Computed values

With r2SCAN, we obtain for tetragonal Fe$_3$Pd$_4$Si in I4/mmm, #139 (remark: not the ground state) a ρ$_{calc}$ of 9.420 g/cm3, a mean nearest-neighbour (NN) spacing of 2.650 angstrom, a cell length a of 3.858 angstrom, a c-axis lattice parameter of 14.71 angstrom and a ⟨d⟩ from the Pd site to its 12 NNs of 2.687 angstrom.
With WC, we obtain for CuAl2-type In2Cu in I4/mcm an electronic density of states near the Fermi level (within about 0.4 eV) of 0.366 states/eV per atom.
With MVS, we obtain for CuAl$_2$O$_4$ spinel (under uniaxial strain of +1% in the [001] direction, other dimensions fixed) a theoretical band-gap energy of 0.00 eV.
With DSH, we obtain for monoclinic Au$_2$N$_2$C$_2$SO in Pm, #6 a theoretical direct band gap of 3.780 eV.
Calculations on rhombohedral SrVSb$_2$ in R-3m, #166 with PBEsol yield an electronic density of states near the Fermi level (within about 0.2 eV) of 0.849 states/eV per atom, a mean Fermi speed of 2.217 10⁵ m/s, a near-E$_F$ spin polarization of 69.35 % and a largest single-site spin moment (m$_{max}$) of 1.466 μB.
With r2SCAN+D3(BJ), we obtain for cubic AsSb in Fm-3m, #225 (remark: doubtful: the k-mesh, or the interpolation on it, may be too coarse) an electronic density of states near the Fermi level (within about 0.2 eV) of 0.295 states/eV per atom and a mean Fermi speed of 7.664 10⁵ m/s.
Calculations on orthorhombic BeSiN$_2$ in Pna2$_1$, #33 (ε$_{biax}$ = -0.5% in the (010) plane) with LDA yield a harmonic average of the effective mass of holes over crystal directions of 0.782 m0.
Calculations on monoclinic CoCu$_6$Al$_7$ in P2/m, #10 with vdW-DF yield a theoretical band-gap energy of 0.00 eV.